Na3PSe4 [P-421c]
functional: r2SCAN+rVV10 with the gap of HSE06, with independent particles
extinction coefficient k of the film at 193 nm: 1.09
n (film, λ = 193 nm): 1.97

GdScN2 [R-3m]
functional: r2SCAN, with independent particles
extinction coefficient k of the film at 193 nm: 1.54
n (film, λ = 193 nm): 2.50